Calculated properties

When the gas-phase dissociation IrCp(NCMe) → IrCp + MeCN (NCMe: acetonitrile) is calculated with PBE0-D3(BJ)//ωB97X-D3(BJ) (remark: not checked against measurements), the bond dissociation energy at 0 K is 1.91 eV.
When the gas-phase dissociation MoMeF5 → MoF5 + CH3 is calculated with CCSD(T)//ωB97X-D3(BJ) (remark: not checked against measurements; some of this molecule's thresholds have a large triples correction), the bond dissociation energy at 0 K is 1.09 eV.
We ran ωB97M-V//ωB97X-D3(BJ) on the reaction HfCl<sub>3</sub>(NCO)(g) → HfCl<sub>3</sub>(g) + NCO(g) (remark: not checked against measurements) and found that its bond dissociation energy at 0 K is 5.42 eV.
When the gas-phase dissociation HfCl3(NHtBu) → HfCl2(NHtBu) + Cl is calculated with ωB97M-V//ωB97X-D3(BJ) (remark: not checked against measurements), the bond dissociation energy at 0 K is 5.34 eV.
When the gas-phase dissociation EtCOOH → CH3CH2CO2 + H (parent molecule: propionic acid) is calculated with CCSD(T)//ωB97X-D3(BJ) (remark: not checked against measurements), the bond dissociation energy at 0 K is 4.69 eV.
We ran CCSD(T)//ωB97X-D3(BJ) on the gas-phase bond fission of MoOClBr yielding MoOBr + Cl (remark: not checked against measurements; some of this molecule's thresholds have a large triples correction) and found that its bond dissociation energy at 0 K is 4.36 eV.
We ran B2GP-PLYP-D3(BJ)//ωB97X-D3(BJ) on the gas-phase dissociation AuMe(C2H4) → Au(C2H4) + CH3 (remark: not checked against measurements) and found that its bond dissociation energy at 0 K is 3.30 eV.
We ran CCSD(T)//ωB97X-D3(BJ) on the gas-phase dissociation La(SH) → La + SH (remark: not checked against measurements; spin-contaminated; an atom's spin-orbit lowering may be too small) and found that its bond dissociation energy at 0 K is 3.74 eV.
When the gas-phase dissociation Si(O)Me2 → Si(O)Me + CH3 is calculated with PBE0-D3(BJ)//ωB97X-D3(BJ) (remark: not checked against measurements), the bond dissociation energy at 0 K is 3.53 eV.
When the gas-phase dissociation CF2=CFCH=CH2 → CH2CCFCF2 + H (parent molecule: 1,1,2-trifluoro-1,3-butadiene) is calculated with ωB97M-V//ωB97X-D3(BJ) (remark: not checked against measurements), the bond dissociation energy at 0 K is 4.45 eV.
When the gas-phase dissociation SiHEt3 → SiEt3 + H is calculated with PBE0-D3(BJ)//ωB97X-D3(BJ) (remark: not checked against measurements), the bond dissociation energy at 0 K is 3.79 eV.
We ran B2GP-PLYP-D3(BJ)//ωB97X-D3(BJ) on the gas-phase dissociation NiPr → CH3CHN + CH3 (parent molecule: isopropylnitrene) (remark: not checked against measurements) and found that its bond dissociation energy at 0 K is 0.81 eV.